DFT results

[PBE] LaPdGa6 [P4/mmm], neutral point defect V_La, 32-site supercell, all Δμ = 0 relative to the elemental phases: formation energy = 3.4 eV
[PBE] CaPbMo2O8 [I-4], neutral point defect H_i, 24-site supercell, all Δμ = 0 relative to the elemental phases (remark: doubtful: it includes the strain energy of another functional's geometry): formation energy = 1.3 eV
[r²SCAN] WMoSe4 [P-6m2], neutral Li interstitial, 24-atom cell, from the pure elements (remark: doubtful: it includes the strain energy of another functional's geometry): formation energy = -0.3 eV
[SevenNet-0 (machine-learned potential)] ordered Sc0.75In0.25N [R-3m], neutral point defect V_N (next to 3 In and 3 Sc), 32-site supercell, all Δμ = 0 relative to the elemental phases: formation energy = 2.2 eV
[PBE] TiZnTe4 [P2/m], neutral point defect V_Zn, 24-site supercell, all Δμ = 0 relative to the elemental phases (remark: doubtful: it includes the strain energy of another functional's geometry): formation energy = 0.3 eV
[PBE] YInAlN3 [P3m1], neutral point defect V_Al, 24-site supercell, all Δμ = 0 relative to the elemental phases: formation energy = 6.6 eV
[SevenNet-0 (machine-learned potential)] C54 TiSi2 [Fddd], neutral point defect Si_Ti, 36-atom supercell, Si-rich conditions: formation energy = 1.1 eV
[PET-OMat-S (machine-learned potential)] GeBiSbTe4 [R3m], neutral Te vacancy (next to 3 Ge and 3 Sb), 28-atom cell, from the pure elements (remark: doubtful: it includes the strain energy of another functional's geometry): formation energy = 1.3 eV
[PET-OMAD-S (machine-learned potential)] TaSi3C4 [Cm], neutral point defect V_C (site 3 of 4), 24-site supercell, all Δμ = 0 relative to the elemental phases: formation energy = -0.4 eV
[PBE+D3(BJ)] Mo2SSe2Te [P3m1], neutral S vacancy, 24-atom cell, from the pure elements: formation energy = 3.6 eV
[MACE-MPA-0+D3(BJ) (machine-learned potential)] AgSbBr4 [P2/m], neutral point defect Ag_i, 24-site supercell, all Δμ = 0 relative to the elemental phases: formation energy = 0.7 eV
[r²SCAN] WSe2, neutral point defect W_Se in a sheet, 36-atom supercell, Se-rich conditions (remark: doubtful: it includes the strain energy of another functional's geometry): formation energy = 8.2 eV
[PBE] CoSbS [P213], neutral point defect S_Sb, 24-site supercell, all Δμ = 0 relative to the elemental phases (remark: doubtful: it includes the strain energy of another functional's geometry): formation energy = 0.3 eV
[PBE] SbVC2 [R3m], neutral point defect Sb_V, 28-site supercell, all Δμ = 0 relative to the elemental phases: formation energy = 1.9 eV
[SevenNet-0+D3(BJ) (machine-learned potential)] TiSn2S4Se2 [P3m1], neutral Se vacancy (next to 3 Ti), 36-atom cell, from the pure elements: formation energy = 1.9 eV
[PBEsol] In6AlAs7 [P1], neutral point defect V_As (site 5 of 7), 28-site supercell, all Δμ = 0 relative to the elemental phases: formation energy = 2.3 eV
[RPBE] ordered Si0.5Ge0.5 [Pmma], neutral point defect Ge_Si, biaxial ε_∥ = -1.2% in (100) ({110} in cubic indices), 32 atoms/cell, Si-rich chemical potentials (remark: doubtful: it includes the strain energy of another functional's geometry): formation energy = 0.0 eV
[PET-MAD-S 1.6 (machine-learned potential)] ordered In0.2Ga0.6Al0.2Sb [Imm2], neutral point defect Al_Sb (site 5 of 5), 30-site supercell, all Δμ = 0 relative to the elemental phases: formation energy = 1.7 eV
[PBEsol] MgZnO2 [P3m1], neutral Mg-on-Zn antisite, 36-atom cell, from the pure elements: formation energy = -2.4 eV
[LDA] Mn3Ir [P63/mmc], neutral Ir-on-Mn antisite, 24-atom cell, Ir-rich (remark: doubtful: the run may have ended in a false, metastable or unconverged electronic or spin state): formation energy = -0.3 eV
[PET-MAD-S 1.6 (machine-learned potential)] Si2CGe [P3m1], neutral point defect V_Ge, biaxially strained by +2% in the (0001) plane (ordered-cell indices), supercell of 36 atoms, chemical potentials of the pure elements: formation energy = 3.4 eV
[PBE] TiSiTaC3 [Imm2], neutral point defect V_C (next to 2 Si and 2 Ta), 30-site supercell, all Δμ = 0 relative to the elemental phases: formation energy = 1.2 eV
[r²SCAN+rVV10] KSbP2S7 [C2], neutral point defect V_S (site 1 of 4), 33-site supercell, all Δμ = 0 relative to the elemental phases (remark: doubtful: it includes the strain energy of another functional's geometry): formation energy = 0.6 eV
[r²SCAN] CoNi3Si8 [Pmmm], neutral point defect V_Ni (site 1 of 2), 24-site supercell, all Δμ = 0 relative to the elemental phases (remark: doubtful: it includes the strain energy of another functional's geometry): formation energy = 2.8 eV
[PET-OMat-S (machine-learned potential)] CoNiSi4 [R-3m], neutral Ni interstitial, 24-atom cell, from the pure elements: formation energy = 0.3 eV
[PBEsol] ordered ZnSe0.5S0.5 [P-4m2], neutral point defect Li_i, referenced to the elemental phases, 32 atoms per supercell, biaxial ε_∥ = +2% in (001): formation energy = 0.6 eV
[PET-OMat-S (machine-learned potential)] NbMoSe4 [P-6m2], neutral point defect Mo_Nb, 24-site supercell, all Δμ = 0 relative to the elemental phases (remark: doubtful: it includes the strain energy of another functional's geometry): formation energy = 0.5 eV
[rev-vdW-DF2] Bi2O2Se [I4/mmm], neutral point defect H_i, 25-site supercell, all Δμ = 0 relative to the elemental phases: formation energy = 0.8 eV
[SevenNet-l3i5 (machine-learned potential)] Ba2HfZrO6 [P4/mmm], neutral F interstitial, 30-atom cell, from the pure elements: formation energy = -0.3 eV
[PBEsol] ordered Ge1.5Si1.5N4 [C2], neutral point defect Cu_i, 28-site supercell, all Δμ = 0 relative to the elemental phases: formation energy = 6.2 eV
[PBEsol] hexagonal InGaO3 [P63/mmc], neutral point defect Ga_In, 30-site supercell, all Δμ = 0 relative to the elemental phases: formation energy = -0.3 eV
[PBE] galena (PbS) [Fm-3m], neutral point defect Pb_S, 32-atom supercell, Pb-rich conditions (remark: doubtful): formation energy = 1.9 eV